Simulation summary

When tetragonal TlCu4Se3 (No. 123) is calculated with r2SCAN, the E_form is -0.24 eV/atom.
When rhombohedral lithium metaniobate (No. 161) is calculated with r²SCAN+rVV10, the E_form is -2.83 eV/atom. In the lab, LiNbO3 (R3c) shows a formation enthalpy of -1365.2 kJ/mol (hexagonal, 298 K).
When tetragonal LaPaO4 (No. 123) is calculated with r²SCAN+rVV10, the E_form is -4.00 eV/atom.
When orthorhombic KSrSb (No. 62) is calculated with r²SCAN+rVV10, the E_form is -0.98 eV/atom.
We ran r2SCAN on trigonal NiCuSb2 (No. 164) and found that its E_form is -0.13 eV/atom.
We ran HSE06+D3 on orthorhombic WO2F2 (tungsten dioxydifluoride) (No. 42) and found that its E_form is -2.39 eV/atom.
We ran r2SCAN on orthorhombic NaLaS2 (sodium lanthanum disulfide) (No. 65) and found that its E_form is -2.11 eV/atom.
We ran r2SCAN on LaZrAs (I4/mmm) and found that its E_form is -1.13 eV/atom.
We ran r2SCAN on monoclinic Rb4GeO4 (No. 15) and found that its E_form is -1.76 eV/atom.
We ran r²SCAN+U on α-NaFeO2 (R-3m) and found that its E_form is -1.80 eV/atom. In the lab, NaFeO2 (R-3m) shows a formation enthalpy of -698 kJ/mol (trigonal, 298 K).
When half-Heusler YbPdBi is calculated with r²SCAN+rVV10, the E_form is -0.88 eV/atom.
When orthorhombic UAl2Si2 (No. 65) is calculated with r2SCAN, the E_form is -0.08 eV/atom.
When YUAsTe2 (Cmcm) is calculated with r2SCAN, the E_form is -1.27 eV/atom.
When SrAu3Ge (P4/nmm) is calculated with PBE, the E_form is -0.53 eV/atom.
We ran r²SCAN+rVV10 on tetragonal Ni2B (dinickel boride) (No. 140) and found that its E_form is -0.30 eV/atom. When it is measured, the formation enthalpy is -63.8 kJ/mol (tetragonal, 298 K).
We ran r²SCAN+rVV10 on cubic YPdPb (No. 216) and found that its E_form is -0.78 eV/atom.